Calculated properties

HSE06 hybrid DFT run on zincblende gallium monophosphide, O_P–Mg_Ga, in its lowest form at each charge (remark: not checked against measurements) finished: formation energy relative to the unstrained crystal at -1.5% hydrostatic volume strain, defect charge 0 = -115 meV, formation energy relative to the unstrained crystal at +1.5% hydrostatic volume strain, defect charge 0 = 107 meV, ΔE_f at -2% biaxial strain in the (001) plane, lowest-energy defect orientation, q = 0 = -199 meV, ΔE_f at +2% biaxial strain in the (001) plane, lowest-energy defect orientation, q = 0 = 141 meV, ΔE_form (-1% strain, uniaxial stress ∥ [110], q = 0, most stable orientation) = -52 meV, ΔE_form (+1% strain, uniaxial stress ∥ [110], q = 0, most stable orientation) = 32 meV
r2SCAN+rVV10 on rev-vdW-DF2 geometries run on α-Al2O3(0001) (hydroxylated, 15.3 μ-OH/nm²), ordered monolayer of the silanetriol C11H24O3Si (O-H* + R-Si(OH)3 → O-Si(OH)2R* + H2O, R = undec-10-enyl), 5.11 molecules per nm², 1 per cell (remark: not checked against measurements; the silanes aren't cross-linked) finished: ΔE_rxn per molecule (vs uncoated surface + gas, negative if favourable) = -0.81 eV
HSE06 hybrid DFT run on h-boron nitride, Be_B–Be_B, at the measured lattice, charge -1, spin 1/2, about C2 symmetry, nucleus: N with 2 B at 1.41 Å and 1 Be at 1.56 Å, 2.59 Å from the atom with the most spin, mean of 2 alike finished: ¹⁴N HFC principal value A_ii (lowest in magnitude) = 3.46 MHz, ¹⁴N HFC principal value A_ii (second largest in magnitude) = 3.63 MHz, largest-magnitude principal component of the nitrogen-14 hyperfine interaction = 11.5 MHz, core-polarization contribution to the ¹⁴N isotropic hyperfine coupling constant = -2.41 MHz
r2SCAN meta-GGA run on cubic magnesium monoxide (MgO) (Fm-3m, cubic), N_O–B_Mg, charge 0, Cs symmetry, local vibrational mode: the highest of 4, shared by the defect's B and N (remark: its lab check passed, but had no case like this) finished: mode frequency (harmonic) = 1224 1/cm, harmonic vibrational frequency with the defect's ¹⁴N replaced by ¹⁵N = 1211 1/cm, harmonic LVM frequency for ¹⁰B instead of ¹¹B at the defect B site = 1262 1/cm